| formula | method | electron mobility at 900 K (AMSET) [cm²/Vs] | n-type PF_max at 900 K calculated with AMSET [μW/(cm K²)] | thermoelectric power from AMSET for 10¹⁹ electrons/cm³ at 900 K [μV K⁻¹] | ZT at optimal n-type doping (T = 900 K, assumed κ$_L$) | electron mobility μ$_e$ at 900 K along the second-highest-mobility axis (AMSET) [cm²/Vs] | intrinsic electron–polar-phonon scattering rate at 900 K [per ps] |
|---|---|---|---|---|---|---|---|
| chalcopyrite MgSnP$_2$ | AMSET without the carriers' screening of phonons (r²SCAN's bands fitted to HSE06's, with spin-orbit coupling) | 71 | 38.2 | -339 | 0.91 | 71 | 71.2 |